DFT-LDA predicts that a Co substitutional on Si (CoSi) in tantalum disilicide (P3212) (on 1 of 18 sublattice sites) has a N(E) within ~0.4 eV of E_F of 0.406 states/eV per atom, an electron spin polarization in an energy window around E_F of -2.94 %, a total spin moment m_s of the cell of 0.227 μ_B and a maximum atom-resolved spin moment of 0.187 μ_B.